r2SCAN predicts that vacancy-assisted rhenium migration in scandium trialuminide (Al₃Sc) in Pm3̄m, #221 (occupying the Al lattice site, associated with a missing Al atom) has a QTAIM (Bader) net atomic charge of Re at the saddle point of -3.09 e, a local magnetic moment on Re in the transition state of 0 μB, a V_rel (saddle point) of -1.4 Å^3, a minimum Re-Al distance at the transition state of 2.48 angstrom and a minimum Re-Sc distance at the transition state of 2.82 angstrom.
r2SCAN gives Re on Si's site in Ni3Si in Pm-3m a Bader charge on Re of 0.35 e, a local magnetic moment on Re of 0 μB, a relaxation volume of 4.6 Å^3 and a shortest Re-Ni interatomic distance of 2.46 angstrom.